First-principles data

cubic La7In in #225, +3% uniaxial deformation along [110] by r2SCAN (remark: without LO-TO splitting) -> top optical phonon 89 cm⁻¹